formula  space group  system  functional  r_min(Rh–S), charge state q = +1 [Å]  off-center distance of the Rh dopant, charge state +1 [Å]  r_min(Rh–S), charge state q = 0 [Å]  off-center distance of the Rh dopant, charge state 0 [Å]  r_min(Rh–S), charge state q = -1 [Å]  off-center distance of the Rh dopant, charge state -1 [Å]
Zn4SeS3  P-43m  Rh on Zn's site, an ordered alloy  DFT-HSE06  2.32  0.10  2.38  0.04  2.36  0.32